Simulation summary

crystal  case  method  remark  result
a-InGaZnO4 (low density, 5.53 g/cc)  O atom (bonded to 2 Ga and 1 Zn; 3.26 Å from the defect) at interstitial H (charge -1; as H on metal; nearest metals Ga at 1.5 Å, Ga at 2.7 Å, Ga at 2.8 Å, Ga at 3.2 Å and Zn at 3.3 Å)  r²SCAN  such values missed their lab check; a learned potential made the glass; usually not the lowest form at this charge; includes a lasting rearrangement of the glass  nuclear quadrupole coupling constant C_Q of ¹⁷O 5.94 MHz; quadrupolar asymmetry parameter η_Q 0.37
reaction of Sn(OH)2Cl2 with H2O to form Sn(OH)3Cl and HCl in the gas phase  -  transition-state theory with Eckart tunneling on r²SCAN-D4//ωB97X-D3(BJ)  the same calculation in ωB97M-V missed its lab check on rates  log10 of the high-pressure-limit rate constant (cm³ molecule⁻¹ s⁻¹) at 100 °C -18.0; log10 of the high-pressure-limit rate constant (cm³ molecule⁻¹ s⁻¹) at 200 °C -17.1; log10 of the high-pressure-limit rate constant (cm³ molecule⁻¹ s⁻¹) at 300 °C -16.6; log10 of the high-pressure-limit rate constant (cm³ molecule⁻¹ s⁻¹) at 400 °C -16.1
monoclinic hafnium oxide  (V_O–Ca_Hf) defect complex, O site surrounded by 3 Hf atoms averaging 2.08 Å away, m_tot(q = 0) = 0 μB, m_tot(q = -1) = 1 μB, q = -1 not in its ground-state configuration  HSE  the host also self-traps holes; such barriers missed their lab check, and real ones can be far lower  classical hole-capture energy barrier from the crossing of the configuration-coordinate curves, initial charge -1 2.28 eV; Marcus hole-capture barrier, q = -1 1.72 eV
α-cristobalite SiO2(101) slab with a surface concentration of 4.9 F atoms per nm²  etch step (*O)2SiF2 + Cl(g) → (*O)SiClF2 + *O• (Cl• breaking the Si-O back bond, from the Si side; once the site has reacted with 1 HF), 1.63 nm² surface cell  transition-state theory on HSE06-D3(BJ)//r²SCAN+rVV10 with a CCSD(T) cluster correction  this method missed its lab check on barriers; semilocal DFT tends to lower or remove radicals' barriers; without the halogen atom's spin-orbit coupling  log10 of the rate per empty site in s⁻¹ for gas-phase reactant at 1 Torr crossing the barrier at 25 °C -28.1; log10 of the rate per empty site in s⁻¹ for gas-phase reactant at 1 Torr crossing the barrier at 250 °C -14.1; log10 of the rate per empty site in s⁻¹ for gas-phase reactant at 1 Torr crossing the barrier at 600 °C -6.6
a 3-atom Sb cluster on β-Si3N4(10-10) with 4.5 NH2 and 4.5 NH per nm²  lowest form found, unreacted with the surface  GGA-PBEsol  the same calculation in r2SCAN+rVV10 missed its lab check; may include a change of the surface itself  E_detach (one atom to an isolated adatom) 2.47 eV
amorphous In-Zn-O with In:Zn = 1:1  O atom (bonded to 2 In and 1 Zn at 1.87 to 2.28 Å), quenched sample no. 6, free of defects  HSE06 on r²SCAN geometries  such values missed their lab check; a learned potential made the glass  nuclear quadrupole coupling constant C_Q of ¹⁷O 4.52 MHz
zircon-type hafnium silicate  substitutional vanadium impurity at the Hf site, charge -2, spin 3/2, about C2v symmetry, nucleus: Si with 4 O at 1.60 to 1.64 Å, 3.73 Å from the atom with the most spin, mean of 2 alike  r²SCAN on HSE06 geometries  -  local spin population from Voronoi analysis 0.006 electrons
free-standing ZrO2 slab (parent phase: tetragonal P42/nmc, orientation: (101), cation layers: 6)  indexed to lattice parameters 3.6, 3.6 and 5.2 Å, clean slab, each 45 Å² surface cell containing 1 O vacancy and 1 Ca on outermost-layer Zr sites  r²SCAN+rVV10  this method missed its lab check; the doped film is only metastable with the dopants in the middle; includes a rearrangement of a face with the dopants in the middle  Ca segregation energy relative to the film centre, negative when favourable -1.540 eV per Ca
the reaction CH3Cl* → CH3* + Cl* on Al/Ru-terminated RuAl(110)  -  RPBE//rev-vdW-DF2  not checked against measurements  reaction energy relative to isolated adsorbed species, without coadsorbate interactions -0.99 eV
bare Al(111)  band of the umbrella of CH3 bonded to N (2 modes per cell) at the reacting site after the step SiMe3* → SiMe2* + Me* (earlier: SiMe3(NMe2) dissociates at its bond to NMe2), 1.1 nm² cell  r²SCAN+rVV10  not checked against measurements; the product may have lower forms  infrared intensity per cell for polarization perpendicular to the surface 0.0 km/mol
aqueous cleavage of the Si-C bond of SiF3-CH2SiH3 (a cluster model of SiC or SiCO) by HF with H3O⁺  associative route in 1 M pre-associated etchant with 3 extra explicit solvent waters  r²SCAN-D4/SMD//B3LYP-D4  this method missed its lab check; the change with temperature is unreliable  log10 of the pseudo-first-order Eyring rate constant per bond in s⁻¹ at 80 °C and 1 mol/L preassociated etchant -9.2
SiH2Cl(ads) → SiH2(ads) + Cl(ads) on Ti5Si3(0001) with mixed Si/Ti termination  -  RPBE//rev-vdW-DF2  the program warned about an electronic state; the barrier may be too low, as DFT didn't follow the whole path  E_TS − E_IS, with the adsorbed reactant as initial state 0.54 eV